| Compound | Case | Functional | Remark | e²qQ/h for ⁶⁹Ga [MHz] | Site spin magnetisation (Voronoi-cell integration) [electrons] |
|---|---|---|---|---|---|
| wurtzite GaN | gallium vacancy defect neighboring a manganese-for-gallium substitution, charge 0, spin 5/2, about Cs symmetry, nucleus: Ga with 4 N at 1.93 to 1.95 Å, 4.51 Å from the atom with the most spin, mean of 2 alike | PBEsol on HSE06 geometries | may be spin-contaminated; not a gapped ground state in this method | 10.2 | -0.001 |
| β-Ga2O3 | oxygen divacancy, charge +1, spin 1/2, on the O site with 3 Ga at a mean 1.91 Å and the O site with 3 Ga at a mean 1.87 Å, about C1 symmetry, nucleus: Ga with 5 O at 1.91 to 2.04 Å, 3.34 Å from the atom with the most spin | DD-PBE0 on HSE06 geometries | this charge is never the stable one | 29.9 | 0.101 |